Simulation summary

Formula, Space group, Functional, Work function φ [eV]
(210)-oriented thorium monosilicide surface, Pnma, DFT-PBEsol, 3.41